rev-vdW-DF2 gives atomic O coadsorbed with 2.9 preadsorbed (CH3)3CN per nm² on Mo(110) (1.75 nm² cell) a shortest interfacial O–Mo bond, adsorbate O to surface Mo of 2.05 Å. r2SCAN+rVV10 gives MeOH adsorbed on bare β-Mo2N(001) (coverage 0.69 per nm², intact) (remark: the surface is metastable, as it has a lower form) a closest bonding distance of adsorbate O to surface Mo of 2.25 Å, a largest C-O bond length change upon adsorption of 0.020 Å, a largest O-H bond length change upon adsorption of 0.007 Å and a largest C-H bond length change upon adsorption of -0.005 Å. rev-vdW-DF2 predicts that CH3O adsorbed on Si-terminated Mo5Si3(110) has a shortest interfacial O–Mo bond, adsorbate O to surface Mo of 2.10 Å, a length of the longest C-H bond within the adsorbed species of 1.11 Å and an adsorbate C–O bond length of 1.43 Å.